Computed values

compound	symmetry	case	functional	remark	result
breakdown of Zn(C2H5)2F already adsorbed on tungsten (110) into Zn(C2H5)F* and C2H5*	-	-	harmonic transition-state theory on r2SCAN+rVV10//rev-vdW-DF2	the same calculation in rev-vdW-DF2 missed its lab check on barriers; an adsorbate has partly split	200 °C forward rate constant, log10(k/s⁻¹) 12.3; 300 °C forward rate constant, log10(k/s⁻¹) 12.5; 400 °C forward rate constant, log10(k/s⁻¹) 12.6; log10(k_rev/s⁻¹) at 300 °C, per site at unit coverages 4.5
reaction Ir(acac)(CO)2(g) + 3 H2O(g) → Ir(s) + 7 CO(g) + 13/2 H2(g)	-	acac: acetylacetonate	ωB97M-V with measured sublimation enthalpies	this method missed its lab check	reaction enthalpy at 298 K 6.51 eV
monoclinic HfO2	No. 14	complex formed by Al on the Hf site and F on the O site, charge +1, spin 1/2, on the O site with 3 Hf at a mean 2.08 Å, about C1 symmetry, nucleus: Hf with 7 O at 2.04 to 2.21 Å, 2.21 Å from the atom with the most spin	hybrid DFT (HSE06)	a lower, rearranged state exists; the isotropic part lacks core polarization	Hf-177 isotropic HFCC -14.4 MHz; axial hyperfine constant b of hafnium-177 with A∥ = a + 2b 0.51 MHz
clean Ru(0001) vs. amorphous TiO2 with 4.1 OH/nm²	-	initial uptake of tricarbonyl(trimethylenemethane)ruthenium with no inhibitor, P_prec = 10 Pa	transition-state theory on rev-vdW-DF2//r2SCAN+rVV10 (no better than guessing on published processes)	this method missed its lab check on sticking probabilities; first steps on ideal surfaces, not a film's selectivity; one patch of a glass that a learned potential made; the limits are for a further step that takes 1 s or no time; this approach missed its lab check on selectivity; uptake on Ru(0001) may be too high	lower bound on the base-10 logarithm of the uptake rate on Ru(0001) relative to TiO2 at 350 °C 8.3; upper limit of the log10 uptake-rate ratio Ru(0001)/TiO2 at 350 °C 10.7
4H-SiC	-	vanadium on the Si site, at the k site of Si, total magnetic moment 0 μ_B for q = +1 and 1 μ_B for q = 0	HSE06 + one-dimensional multiphonon theory	from an extrapolated curve; other routes probably dominate; such values missed their lab check badly, and real capture can be far faster	electron capture cross-section σ_n at room temperature via direct multiphonon emission, defect charge q = +1 before capture 3e-23 cm²; electron capture cross-section σ_n at 150 K via direct multiphonon emission, defect charge q = +1 before capture 3.8e-23 cm²; electron capture cross-section σ_n at 450 K via direct multiphonon emission, defect charge q = +1 before capture 5.6e-23 cm²; electron trapping coefficient at room temperature via direct multiphonon emission, trap charge state +1 prior to capture 5.9e-16 cm³/s; E_σ for electron capture near 300 K, initial charge state q = +1 0.02 eV
CN adsorbed on Si-terminated tetragonal MoSi2(112)	-	1.24 nm² of surface per periodic cell	RPBE//rev-vdW-DF2	not checked against measurements; the surface itself rearranges; may be far too high, as forms that rebuild the surface were set aside	average formation energy per adsorbate at a coverage of 11.3 nm⁻², relative to gas-phase CH4, NH3 and H2 3.40 eV
the gas-phase reaction Ba(NMe2)2 → Ba(NMe2) + NMe2	-	-	PBE0-D3(BJ)	not checked against measurements	BDE at 298 K 247.8 kJ/mol; entropy of reaction at 298 K and 1 bar 171 J/(mol K)
gaseous BH3(OH2)⁻	-	doublet, in loosely held pieces, anion of: aquatrihydridoboron	ωB97X-D3(BJ)	the ion is at best metastable	zero-point vibrational energy (ZPVE) 1.279 eV; lowest harmonic wavenumber ν̃_min 102 cm⁻¹; ω_max (harmonic) 3868 cm⁻¹
clean Cu(111)	-	reaction CH3O3S* → CH3O2S* + O* at a full inhibitor layer of methanesulfonic acid (bound by MeSO3H → CH3SO3* + ½ H2; 5.4 per nm²), cell footprint 1.48 nm²	r2SCAN+rVV10	this method missed its lab check on layers' densities and losses; other bonds change too; the initial surface has a lower form; the products may lie far above their lowest places	E_rxn, adsorbed final state 0.70 eV
initially bare Ru(0001), after adsorbing 7.9 F per nm²	-	removal of one surface atom as RuF5(g), 0.76 nm² cell	RPBE//r2SCAN+rVV10	not checked against measurements; an upper bound	E_rem, lowest value among the sites found, any ligands sourced from the surface 5.07 eV
layered hexagonal AlN held planar, containing substitutional oxygen on 12.5% of anion sites compensated by vacancies on 4.17% of cation sites	-	variable-cell relaxation to zero stress, Al46N42O6 supercell	r2SCAN+rVV10	not checked against measurements	energy relative to the wurtzite-type (B4) structure 181.6 meV per formula unit
bare Mo(110)	-	reaction Mo(PhEt)2 → Mo(PhEt)* + PhEt* (Mo(PhEt)2 = bis(ethylbenzene)molybdenum) at a full inhibitor layer of butanal (bound by butanal → C4H7O* + ½ H2; 5.9 per nm²), 1.54 nm² cell	rev-vdW-DF2//r2SCAN+rVV10	not checked against measurements; a surface atom is drawn up, over an unknown barrier; from a constrained structure, not a true saddle	energy of the transition state with respect to the separated reactants 8.28 eV; surface reaction barrier starting from the adsorbed state 8.86 eV; E_TS(inhibited) − E_TS(uninhibited), each at its best site 11.18 eV
solid Rh(C15H21Si) (C15H21Si has SMILES CC1=C(C)C(C[Si](C)(C)c2ccc[cH-]2)=C1C)	-	molecular crystal, P-1 symmetry, primitive-cell Z = 4, hypothetical structure with the Co analogue as template	rev-vdW-DF2	-	ρ 1.517 g/cc
cleavage of the Si–Cl bond in the SiH2(SiH3)–Cl cluster model of halogen-etched silicon by OH⁻ in aqueous solution	-	1 M etchant, +3 explicit H2O, direct reaction, no adduct formed	ωB97M-V/SMD//B3LYP-D4	this method missed its lab check	electronic energy of the reactant complex relative to the isolated reactants -21.0 kJ/mol; E_el(product complex) − E_el(separated reactants) -156.0 kJ/mol
InGaZnO4 (amorphous, 6.9 surface OH per nm²)	-	surface O atom (bonded to Ga and In, and to Zn of the adsorbate; 0.3 Å below the adsorbate-free surface's top heavy atom) beside the adsorbed product of the step O-H* + O-ZnEt* → (O)2Zn* + C2H6 (earlier: ZnEt2 binds at O-H and loses Et as C2H6), 0.86 nm⁻² coverage	r2SCAN+rVV10	one small patch, and a learned potential made the glass; the surface is metastable, as it has a lower form; the product may have lower forms	O–Ga bond length 1.99 angstrom; O–In bond length 2.07 angstrom; O–Zn(ads) bond length 1.82 angstrom
β-Ga2O3	C2/m	interstitial H next to interstitial H, charge 0	DFT (r2SCAN)	such values missed their lab check	O 1s E_B(defective) − E_B(pristine) in the initial-state picture for an atom 2.0 Å from the defect centre -0.13 eV; initial-state O 1s core-level shift (CLS) in binding energy vs. pristine bulk, mean over 2 atoms 2.2 Å from the defect centre -0.10 eV; initial-state O 1s core-level shift (CLS) in binding energy vs. pristine bulk, mean over 2 atoms 2.3 Å from the defect centre -0.02 eV; O 1s E_B(defective) − E_B(pristine) in the initial-state picture for an atom 2.4 Å from the defect centre -0.10 eV; O 1s E_B(defective) − E_B(pristine) in the initial-state picture for an atom 3.2 Å from the defect centre 0.07 eV; initial-state O 1s core-level shift (CLS) in binding energy vs. pristine bulk, mean over 2 atoms 4.4 Å from the defect centre -0.10 eV
a-Al2O3 with an OH site density of 7.2 sites/nm²	-	WCl5 adsorbed on a full inhibitor layer of aniline (bound by aniline + OH* → C6H6N* + H2O; 4.5 per nm²), cell footprint 1.11 nm²	optB88-vdW//r2SCAN+rVV10	not checked against measurements; one patch of a glass that a learned potential made; the slab has a lower form	E_ads of the molecule (negative = bound) -0.59 eV
an In vacancy with added H near the interface of amorphous Al2O3 on bixbyite In2O3(001)	-	3.7 Å into the bixbyite In2O3 from interface 1	HISS	one site in one model; a metastable level in HSE06; the same calculation in HSE06 missed its lab check	+1/0 thermodynamic transition level with respect to the VBM of bixbyite In2O3 2.33 eV; 0/-1 thermodynamic transition level with respect to the VBM of bixbyite In2O3 1.51 eV; -1/-2 thermodynamic transition level with respect to the VBM of bixbyite In2O3 1.92 eV
amorphous Ga-Zn oxide (Ga:Zn = 1:1)	-	Zn atom (bonded to 4 O; 2.48 Å from the defect) at an O vacancy (charge 0; the missing O was bonded to 1 Ga and 3 Zn; nearest metals Zn at 1.5 Å, Ga at 1.7 Å, Zn at 1.8 Å, Zn at 2.5 Å and Ga at 3.3 Å)	LAK on r2SCAN geometries	such values missed their lab check; a learned potential made the glass	⁶⁷Zn quadrupolar coupling constant C_Q 28.9 MHz
model native oxide of Cu: Cu2O(100), bridging OH coverage 5.6 per nm²	-	reaction Ru(C6H6)(chd) → C12H13Ru* + H* (by C-H scission, and then H2O leaves to the gas, taking the surface's OH with it; Ru(C6H6)(chd) = (benzene)(1,3-cyclohexadiene)ruthenium), cell footprint 1.43 nm²	r2SCAN+rVV10	this method missed its lab check on barriers; a lower path may exist	surface reaction barrier starting from the adsorbed state 1.58 eV; energy of the transition state with respect to the separated reactants 0.59 eV
otherwise clean 2×1-reconstructed Si(001) under an in-plane strain of −3.0%	-	reaction SiH2* → SiH* + H* (decomposition of an adsorbed fragment; the group's H moves to a surface Si atom that is bonded to its site) bridging neighbouring atoms of two dimers in one row (Si and Si), cell cross-section 2.22 nm² parallel to the surface	r2SCAN+rVV10	this method missed its lab check on barriers; a spin crossing wasn't calculated; a state with two lone dangling bonds may have a lower, spin-polarized form	E_act 1.03 eV
gaseous SnEtCl	-	name: chloro(ethyl)tin	ωB97X-D3(BJ)	-	zero-point vibrational energy (ZPVE) 1.787 eV
clean TiN (100) facet	-	reaction IMe → C5H7N2* + H* (by C-H scission, on the surface's metal atoms; IMe = 1,3-dimethylimidazol-2-ylidene), cell footprint 1.16 nm²	r2SCAN+rVV10	-	q_B(reacting C, TS) from Bader charge analysis 0.13 e; q_B(reacting H, TS) from Bader charge analysis -0.18 e
MgO	Fm-3m	recoiling O atom, bonded to 6 Mg, 184-atom cell at 0 K, kicked about 3° off [110], 44° from pointing at a bonded neighbour, on a line that passes 0.2 Å from the O atom 3.0 Å ahead, one trajectory after a recoil of 20.6 eV	r2SCAN molecular dynamics	-	distance between the recoiling atom and its original site 2.87 fs into the recoil 0.45 angstrom; distance between the recoiling atom and its original site 3.61 fs into the recoil 0.56 angstrom; distance between the recoiling atom and its original site 5.95 fs into the recoil 0.89 angstrom; distance between the recoiling atom and its original site 8.65 fs into the recoil 1.22 angstrom; distance between the recoiling atom and its original site 13.38 fs into the recoil 1.65 angstrom; distance between the recoiling atom and its original site 18.23 fs into the recoil 1.97 angstrom
single K atom on unsupported 1H-phase WS2 monolayer with a W vacancy and three of the S atoms bonded to it also missing, cut from the upper face	-	-	HSE06+rVV10 on r2SCAN+rVV10 geometries	the same calculation in r2SCAN+rVV10 missed its lab check	E_sheet + E_free atom − E_sheet+atom at the most stable site 2.81 eV; E_TS − E_free atom for penetration through the sheet 0.51 eV; energy at the most stable site relative to an adatom on the pristine sheet -1.41 eV; transition-state energy for passing through the sheet, relative to an adatom on the pristine sheet 1.91 eV
an isolated pair of neutral He and Zr atoms	-	lowest electronic state found, classical scattering by the repulsive part of the potential, by centre-of-mass energy	scalar-relativistic LDA	not checked against measurements	diffusion cross section at 100 eV 1.63 Å²; diffusion cross section at 300 eV 0.811 Å²; diffusion cross section at 1000 eV 0.313 Å²; diffusion cross section at 3000 eV 0.108 Å²
a-SiO2 with an OH site density of 4.1 sites/nm²	-	reaction O-H* + Ru(chd)(CO)3 → O-Ru(CO)3(chd·H)* (Ru(chd)(CO)3 = tricarbonyl(1,3-cyclohexadiene)ruthenium), surface cell area 1.45 nm², p = 10 Pa	transition-state theory on ωB97M-V//r2SCAN+rVV10	r2SCAN+rVV10 missed its lab check on sticking probabilities; an approximate top, which may be no true saddle; one patch of a glass that a learned potential made; the slab has a lower form	Arrhenius activation energy E_a with the adsorbed state as initial state, T = 250 °C 0.75 eV; log10(k/s⁻¹) from the adsorbed state at 250 °C 6.2; log10 of the reverse rate constant in s⁻¹ at 250 °C 8.8; base-10 logarithm of the per-site forward rate in s⁻¹ at 250 °C, assuming no reverse reaction -0.5
gaseous In(CH2tBu)Cl2	-	name: dichloro(neopentyl)indium	ωB97M-V//ωB97X-D3(BJ)	-	contribution of indium 5p atomic orbitals to the molecular orbital holding the excess electron in the relaxed anion 34 %; contribution of indium 5s atomic orbitals to the molecular orbital holding the excess electron in the relaxed anion 29 %; contribution of chlorine 3p atomic orbitals to the molecular orbital holding the excess electron in the relaxed anion 14 %; contribution of carbon 2p atomic orbitals to the molecular orbital holding the excess electron in the relaxed anion 12 %; portion of the geometry-optimised anion's extra-electron orbital falling outside the shells occupied in the free atoms 6 %; root-mean-square radius of the excess electron's orbital at the optimized anion geometry 2.2 angstrom
5-atom Ir cluster on the β-Si3N4(10-10) surface terminated by 4.5 NH2 and 4.5 NH per nm²	-	-	r2SCAN+rVV10	this method missed its lab check; reactions weren't searched for, so a lower one may exist	energy difference E(surface bonds broken) − E(lowest intact form) -0.77 eV
clean Ge(001)-(2×1) surface	-	reaction C2H2(g) → C2H2* (addition to dangling bonds; one C atom bonds to each site) at the two atoms of one dimer (bare Ge and bare Ge), cell cross-section 2.56 nm² parallel to the surface	r2SCAN+rVV10	-	distance between C and Ge at the transition state, the shorter of two bonds the reaction forms 2.11 angstrom; TS bond distance C-Ge, longer of the two bonds formed in the reaction 2.90 angstrom; lower limit of the transition-state imaginary frequency 207 cm⁻¹
CH4 on unpassivated GaAs(110)	-	not dissociated, surface concentration 0.74E14 cm-2	rev-vdW-DF2//r2SCAN+rVV10	the same calculation in r2SCAN+rVV10 missed its lab check	adsorption energy E_ads (negative = exothermic) -0.14 eV
dissociative attachment of a free electron to InH(NH2)2 (gas phase, products In(NH2)2⁻ and H)	-	-	PBE0-D3(BJ)//ωB97X-D3(BJ)	not checked against measurements	thermodynamic threshold energy at 0 K 1.19 eV